Simulation summary

[r2SCAN+D3(BJ)-ATM] rhombohedral K4BeP2 (R-3m, no. 166): static dielectric constant = 7.6
[N12] cubic Rb3OI (Pm-3m, no. 221) (remark: doubtful): static dielectric constant = 12.6
[DFT-PBEsol] Be4Zn2S3Se3 (P3m1): static dielectric constant = 8.2
[DFT-r2SCAN] monoclinic Sr6SbAs2Br3 (C2/m, no. 12): static dielectric constant = 12.4